NiRu2Ba3O9 (P-3m1, No. 164), neutral Ba vacancy (V_Ba) (site 1 of 2), 30-atom simulation cell by DFT-r2SCAN (remark: not the ground state; doubtful) -> total spin moment m_s of the cell 3.998 μB, maximum local spin moment 1.481 μB